We ran LC-ωPBE-D3(BJ)/SMD//B3LYP-D4 on the aqueous oxidation of the Ga-As bond of Ga(OH)2(H2O)-AsH2 (a cluster model of GaAs) by H2O2 (1 further explicit water, etchant at 1 mol/L, a third alternative to the lowest path found, one-step oxidation) (remark: this method missed its lab check; a closed shell was kept, though an open one is lower; the metal has fewer neighbors than in many solids, so may react far more easily than its film; the metal may hold too few waters; ωB97M-V's barriers on metals are below measured ones) and found that its free energy of activation ΔG_act (25 °C, max. rise from reactants or any prior minimum) is 168.8 kJ/mol.

We ran rev-vdW-DF2 on an ordered monolayer of the phosphonic acid C11H25O4P (R-PO(OH)2 → RPO3H* + H*, R = 11-hydroxyundecyl, H* on a surface anion) on pristine GaN(101̄0) (remark: this kind of calculation missed its lab check; at one density or more, protons moved, so the layer isn't quite the equation's product) and found that its SAM packing density with the lowest energy per adsorbate (2.43 vs 3.04 vs 4.06) is 3.04 molecules/nm².

When the Mg_Zr–Nb_Zr pair in m-ZrO₂ (charge -2, spin 1/2, about C1 symmetry, nucleus: O with 3 Zr at 2.13 to 2.27 Å and 1 Nb at 2.19 Å, 2.19 Å from the atom with the most spin) is calculated with r2SCAN on HSE06 geometries (remark: the sign means little, as η is near 1), the CQ(¹⁷O) is 0.99 MHz.

We ran PBEsol ΔSCF on r2SCAN+rVV10 geometries on a Si atom (in SiH3; bonded to 3 H, and to N of the surface) of reacted Si2H6 (split into SiH2 (on N and Si), H (on Si) and SiH3 (on N and Si)) on bare (0001)-oriented β-Si₃N₄ surface (coverage 0.67 per nm²) (remark: not checked against measurements; the surface is metastable, as it has a lower form; other products may be lower) and found that its Si 2p3/2 binding energy minus that of Si bonded to 3 H and Si in gaseous Si₂H₆ is 0.66 eV.

When the reaction Si-Si + H2 → Si-H + H-Si of one molecule with one Si-Si bond in Si-rich a-SiN:H with 13 at.% H (Si₅₂N₅₆H₁₆ model) (at one 2.37 Å bond picked as typical, with the attacked Si bonded to 2 N and 2 Si, and the leaving Si to 1 H, 2 N and 1 Si at angles of 100°, 114° and 119° to the bond) is calculated with r2SCAN on r2SCAN+rVV10 geometries (remark: not checked against measurements; the glass is a bond-switching model), the energy of the unreacted molecule adjacent to the bond vs. the isolated molecule and guest-free glass is -0.01 eV.

When aqueous Ti-O scission with F⁻ as the etching species (Ti(OH)₃-OTi(OH)₃ cluster for TiO₂) (2 further explicit waters, etchant at 1 mol/L, a path on which the metal first binds the new group) is calculated with ωB97M-V/C-PCM//B3LYP-D4 (remark: this method missed its lab check; includes the metal's uptake of water; the metal may hold too few waters; forms with a further bridge, which can be much lower, were left out), the G(reactant complex) − G(separated reactants) at 25 °C is -19.6 kJ/mol, the relative Gibbs energy of TS1 (Ti-F formation, 25 °C, separated reactants taken as zero) is -8.9 kJ/mol, the Gibbs free energy change from the separated reactants to the bond-intact intermediate bearing a new non-water ligand on the metal center at 25 °C is -40.3 kJ/mol, the Gibbs free energy of TS2 (Ti–O bond cleavage) relative to the separated reactants at 25 °C is -5.9 kJ/mol and the relative free energy of the product complex (PC) at 25 °C, with the sum of the isolated reactants set to zero is -4.0 kJ/mol.

When BF₃ at the clean hexagonal La₂O₃(0001) surface (coverage 0.83 per nm², intact) is calculated with r2SCAN+rVV10, the shortest bond length between an F atom of the adsorbate and an La atom of the surface is 2.66 angstrom, the shortest bond length between an B atom of the adsorbate and an O atom of the surface is 1.43 angstrom and the largest-magnitude change in B-F bond length on adsorption (signed) is 0.109 angstrom.

When Ti_Hf in ferroelectric orthorhombic HfO₂ (charge -1, spin 1/2, about C1 symmetry, nucleus: Hf with 7 O at 2.05 to 2.29 Å, 3.37 Å from the atom with the most spin) is calculated with DD-PBE0 on HSE06 geometries (remark: hardly checked against measurements for such a metal; the electron may be partly the host's own; the isotropic part lacks core polarization), the ¹⁷⁷Hf isotropic hyperfine parameter a_iso is 7.41 MHz and the ¹⁷⁷Hf anisotropic hyperfine parameter b (A∥ = a + 2b) is -0.21 MHz.

We ran RPBE on rescaled r2SCAN geometries on Cl bound to the C vacancy in orthorhombic Mo₂C (Pbcn, orthorhombic) (Cl next to 6 Mo, including the vacancy's formation, Cl taken from HCl with release of H2, removed C referred to the pure element) (remark: not checked against measurements) and found that its energy of solution ΔE_sol (ZPE not included) is 5.72 eV and its solution energy with zero-point vibrational energy (ZPVE) evaluated at the r2SCAN level is 5.74 eV.

We ran PBEsol ΔSCF on r2SCAN+rVV10 geometries on a Mo atom (in F6Mo; bonded to 6 F, and to O of the surface) of reacted MoF6 (split into F5MoO (with O from the slab, on Ga) and F (on Ga)) on hydroxylated β-Ga₂O₃(010) surface with 5.8 terminal and 5.8 bridging OH groups per nm² (coverage 0.73 per nm²) (remark: its lab check passed, but had no case like this; its calibration, in a metal, may not carry over; other products may be lower; less sure, as electrons probably drifted into a level that the hole pulls down; functionals disagree widely; less sure for a transition metal in a compound) and found that its BE(Mo 3d5/2) relative to E_vac of the surface prior to adsorption (single-line experimental calibration) is 238.71 eV.

When an O atom (bonded to 2 In, 1 Ga and 1 Zn at 1.95 to 2.34 Å) in amorphous indium gallium zinc oxide with an atomic ratio of In:Ga:Zn = 2:3:1 (defect-free, quenched sample 7) is calculated with r2SCAN with semicore states (remark: such values missed their lab check; a learned potential made the glass), the ¹⁷O quadrupole coupling constant (C_Q) is 2.79 MHz.

When gaseous Ge(NHMe)4 (name: tetrakis(methylamino)germane) is calculated with G0W0@ωB97X-D3(BJ)//ωB97X-D3(BJ) (remark: not checked against measurements), the vertical ionization energy from occupied level 14 (counted from the HOMO, degenerate levels as one) is 21.3 eV, the vertical ionization energy from occupied level 15 (counted from the HOMO, degenerate levels as one) is 21.9 eV, the vertical ionization energy from occupied level 16 (counted from the HOMO, degenerate levels as one) is 26.6 eV and the vertical ionization energy from occupied level 17 (counted from the HOMO, degenerate levels as one) is 27.4 eV.

When gaseous TaCl4(NiPr2) (name: tetrachloro(diisopropylamido)tantalum) is calculated with binary-encounter-Bethe (BEB) theory on Hartree-Fock orbitals with an ωB97M-V threshold (remark: not checked against measurements), the electron-impact ionisation rate coefficient for Maxwellian electrons at kT = 2 eV is 4.8e-16 m³/s, the electron-impact ionisation rate coefficient for Maxwellian electrons at kT = 3 eV is 4.7e-15 m³/s, the electron-impact ionisation rate coefficient for Maxwellian electrons at kT = 5 eV is 3.6e-14 m³/s and the electron-impact ionisation rate coefficient for Maxwellian electrons at kT = 10 eV is 2.1e-13 m³/s.

We ran PBEsol on rescaled r2SCAN geometries on the defect pair of aluminum and off-center chlorine, each replacing one ruthenium atom, in hexagonal Ru (P6₃/mmc, hexagonal) (96-site supercell, 2.88 Å apart, on lattice sites 2.71 Å apart, sharing 1 host neighbour, Cl beside 3 Ru) (remark: the same calculation in r2SCAN missed its lab check on indium's pairs in Cu and Ag; may include binding to the vacancy beside Cl; the interaction reaches far, so further shells and periodic images may matter) and found that its pair binding energy (positive when binding is favorable) is 0.165 eV.

We ran RPBE//rev-vdW-DF2 on the reaction Pt(CH2CHCH2)2* → Pt(CH2CHCH2)(CH2CHCH)* + H* on Si-terminated PtSi(011) (axes b < a < c) precovered with 3.8 CH2CHCH2 per nm² (1.58 nm² cell) (remark: the layer rearranges into a higher form than its reference, and a lower one may exist; any barrier to entering the layer is left out) and found that its energy of the activated complex relative to the reactant in the gas phase is 1.27 eV.

When the reaction Al(CH3CH(CH2)CH3)2(CH2CHCH2)* → Al(CH3CH(CH2)CH3)(CH2CHCH2)* + CH3CH(CH2)CH3* on Al-terminated NiAl(100) is calculated with harmonic transition-state theory on rev-vdW-DF2 (remark: this method missed its lab check on barriers), the log10 of the forward rate constant in s⁻¹ at 200 °C is 7.2, the log10 of the forward rate constant in s⁻¹ at 300 °C is 8.1, the log10 of the forward rate constant in s⁻¹ at 400 °C is 8.7, the log10(k_rev/s⁻¹) at 300 °C, per site at unit coverages is 2.7 and the log10 γ at 300 °C, γ = reaction probability per gas-surface collision is 0.0.

We ran transition-state theory on r2SCAN+rVV10 with PBEsol's prefactor on an adsorbed Ru monomer at a type-B step (triangular microfacet) on Hf(0001) (remark: this method missed its lab check on barriers; the adatom is metastable, as it's lower once it enters or rearranges the surface; the slab's magnetism may be an artefact) and found that its terrace hopping rate per path at 25 °C is 1.8e+09 s⁻¹, its terrace hopping rate per path at 100 °C is 8.2e+09 s⁻¹, its terrace hopping rate per path at 250 °C is 4.6e+10 s⁻¹ and its terrace hopping rate per path at 400 °C is 1.2e+11 s⁻¹.

We ran binary-encounter-Bethe (BEB) theory on G0W0 levels//ωB97X-D3(BJ) on gaseous Ru(allyl)2(cod) (name: bis(allyl)(1,5-cyclooctadiene)ruthenium) (remark: not checked against measurements) and found that its electron-impact ionisation rate coefficient for Maxwellian electrons at kT = 2 eV is 2.5e-15 m³/s, its electron-impact ionisation rate coefficient for Maxwellian electrons at kT = 3 eV is 1.5e-14 m³/s, its electron-impact ionisation rate coefficient for Maxwellian electrons at kT = 5 eV is 8.1e-14 m³/s and its electron-impact ionisation rate coefficient for Maxwellian electrons at kT = 10 eV is 3.7e-13 m³/s.

When Mg on Ga's site with added H near the interface of Al2O3 on GaN(0001) (3.5 Å into the GaN from interface 1, the Ga face, (0001), of GaN against Al2O3) is calculated with r2SCAN (remark: one site in one model; shallow levels aren't counted; its depth differs with its charge), the charge state stable throughout the band gap of GaN is 0.00 e.

We ran LAK on r2SCAN geometries on a Zn atom (bonded to 3 O and 1 H; to 4 O without the defect; 1.88 Å from the defect) at an O vacancy holding one H (charge -1; as H on metal; the missing O was bonded to 1 Ga and 2 Zn; nearest metals Ga at 1.7 Å, Zn at 2.0 Å, Zn at 2.3 Å, Zn at 2.8 Å and Ga at 3.6 Å) in non-crystalline Ga-Zn oxide of metal composition Ga:Zn = 1:1 (remark: such values missed their lab check; a learned potential made the glass; it may ionize in a larger cell; metals trap two of the electrons) and found that its C_Q(⁶⁷Zn) is -25.1 MHz.

We ran PBEsol on the 8-formula-unit perovskite BaZrO₃ cell containing 2 Al in place of Zr and 1 vacant O site (lowest arrangement found, stress-free, space group Amm2, pseudocubic axes a ≤ b ≤ c) (remark: not checked against measurements; includes local shifts around the defects) and found that its polar displacement parallel to a averaged over zirconium sites is 0.002 angstrom, its mean Zr polar displacement along the b axis is 0.002 angstrom, its average Zr polar off-centering along c is 0.000 angstrom and its polarization P from ionic displacements and formal charges is 0.2 μC/cm².

We ran r2SCAN-D4/SMD//B3LYP-D4 on the wet chemical oxidation of the Ge-Si bond in SiGe (cluster model Ge(OH)₂F-SiH₃) by HO₂⁻ in water (3 further explicit waters, etchant at 1 mol/L, an alternative to the lowest path found, multistep oxidation) (remark: this method missed its lab check; rough, as a constrained structure stands in for a saddle; ωB97M-V's barriers for Ge and SiGe are far above those from measured etch rates) and found that its free energy of activation ΔG_act (25 °C, max. rise from reactants or any prior minimum) is 38.6 kJ/mol.

When Coᵢ in wurtzite AlN (P6₃mc, hexagonal) (charge +1, 2 unpaired electrons, no free-carrier scattering, averaged over directions) is calculated with PBEsol (partly with r2SCAN force constants) + T-matrix and Boltzmann transport (remark: the same calculation in r2SCAN missed its lab check on dopants that give free carriers; the defect's scattering is probably a little low; leaves out scattering by the defect's spin or reorientation), the lattice thermal conductivity κL (300 K, 1e17 defects/cm³) is 312 W/m·K, the lattice thermal conductivity at 300 K for a defect concentration of 1 × 10¹⁸ cm⁻³ is 305 W/m·K, the κ_lat(300 K) at a defect concentration of 1×10¹⁹ cm⁻³ is 260 W/m·K, the lattice contribution to the thermal conductivity at 300 K with 1 × 10²⁰ defects per cm³ is 139 W/m·K and the lattice thermal conductivity κL (300 K, 1e21 defects/cm³) is 46.3 W/m·K.

We ran r2SCAN+rVV10 on an O atom (bonded to H and C, and to Co of the surface) of intact adsorbed BuOH on clean Co(0001) (coverage 1.19 per nm²) and found that its d(O–H) is 0.97 angstrom, its d(O–C) is 1.45 angstrom, its length of the O-Co bond to the substrate is 2.12 angstrom and its height relative to the topmost heavy atom of the surface before adsorption is 2.3 angstrom.

When Si on Al's site next to a vacancy of Al in zinc-blende AlAs (F-43m) (in its lowest form at each charge) is calculated with HSE06 (remark: the spin is unsure; not checked against measurements), the (0/−1) CTL above the VBM is 0.79 eV, the pressure coefficient of the energy separation from the VBM up to the (0/-1) level is -15 meV/GPa and the pressure coefficient of EC − ε(0/-1) is -7 meV/GPa.

We ran r2SCAN on Beᵢ in hexagonal Ti (P6₃/mmc, hexagonal) (remark: not checked against measurements) and found that its Be defect formation energy (reference: elemental bulk Be) is 1.65 eV.

When a polar-face SiO₂/4H-SiC structure with one C atom near the interface replaced by N (3.9 Å into the 4H-SiC from interface 1, the Si face, (0001), of 4H-SiC against SiO2) is calculated with TASK (remark: one site in one model; shallow levels aren't counted), the thermodynamically stable charge state with EF at the 4H-SiC valence band maximum is 1 e and the q at EF = E_CBM (4H-SiC) is -1 e.

We ran PBEsol with a finer k-mesh on r2SCAN+rVV10 geometries on a short-circuited W(110)/Hf₀.₅Zr₀.₅O₂(001)/W(110) capacitor with a polar Pca2_1 film (8 cation planes thick, ordered alloy, bcc W strained to fit the film, abrupt single-domain model, polarization counted from cubic fluorite, with Mo in place of the metal of the electrode's first plane at its top interface, polarized away from the top interface) (remark: the same calculation in HSE06 missed its lab check) and found that its electron barrier height for polarization directed away from the interface is 1.38 eV, its electron Schottky barrier height with polarization pointing toward the interface is 1.76 eV, its hole barrier Φh at the interface with negative bound polarization charge is 2.67 eV and its depth of the valence-band maximum below the electrode Fermi level (P toward the interface) is 2.29 eV.

We ran r2SCAN on tetragonal Al₃Nb (I4/mmm, tetragonal) (D022 structure, under a constant hydrostatic pressure of 8 GPa, in tension along [001], other stresses relaxed, stress and strain counted from the hydrostatic state) and found that its minimum phonon frequency over q-points commensurate with a small supercell at a tensile strain of 15% (excluding acoustic modes at Γ, imaginary given as negative) is 2.20 THz and its minimum phonon frequency over q-points commensurate with a small supercell at a tensile strain of 17.5% (excluding acoustic modes at Γ, imaginary given as negative) is 0.31 THz.

We ran r2SCAN on r2SCAN+rVV10 geometries on the reaction Si-O + HCl → Si-Cl + H-O of one molecule with one Si-O bond in amorphous-phase HfSiO₄ (at one 1.62 Å bond picked as typical, with the attacked Si bonded to 4 O, and the leaving O to 2 Si at an angle of 138° to the bond) (remark: barely checked against measurements; a learned potential made the glass; other bonds change too; probably about 0.2 eV too low, to judge by coupled cluster on molecules; the search is unsure in glasses with a metal; includes the molecule's move from another atom, where it may react more easily; the attacked bond doesn't fully break) and found that its activation energy relative to the molecule's lowest-energy state next to the bond is 0.92 eV.

We ran PBEsol on r2SCAN geometries on Hf_Ta in tetragonal Ta₄N₅ (I4/m, tetragonal) (remark: not checked against measurements) and found that its dissolution energy of Hf with elemental bulk Hf and Ta as reference states is -1.20 eV.

We ran r2SCAN on Bᵢ in cubic ordered Mg₀.₁₂₅Zn₀.₈₇₅Se (F4̄3m, cubic) (an ordered alloy) (remark: the spin is unsure; a lower state may be missing) and found that its no. of unpaired e⁻ (charge +1) is 0.0, its no. of unpaired e⁻ (charge 0) is 1, its no. of unpaired e⁻ (charge -1) is 0.0 and its B local moment for q = 0 (PAW sphere) is 0.17 Bohr magnetons.